First-principles data

[r2SCAN] TcW3C4 (P-6m2, hexagonal): mass per unit volume = 14.12 g cm⁻³, energy above the lowest-energy combination of other phases = 24 meV atom⁻¹, crystal binding energy relative to isolated atoms = 7.70 eV atom⁻¹, density of states at the Fermi energy = 0.21 per eV per atom